Simulation summary

When cadmium cyanamide (CdCN2) (R-3m) ([11-20] axis strained uniaxially by +0.75%) is calculated with r2SCAN+rVV10, the calculated min. direct gap is 2.730 eV. When InGa6As4Sb3 (Cm) is calculated with DFT-HSE06, the calculated min. direct gap is 0.407 eV. We ran PBEsol+U on LiZnSBr (P3m1) and found that its calculated min. direct gap is 2.575 eV. We ran optPBE-vdW on tetragonal perovskite barium metaplumbate ((100) biaxial strain, ε = +2%) (remark: doubtful: the gap is so narrow that the bands may be crossed or inverted) and found that its calculated min. direct gap is 0.095 eV.